Q: What does DFT-HSE06 give for Rh2ZnAl (Fm-3m) ([001] axis strained uniaxially by +1%)?
A: The volume is 13.2 Å³ per atom.

Task: estimate the AM05 result for germanium diselenide (P41212).
Answer: volume 27.8 Å³ per atom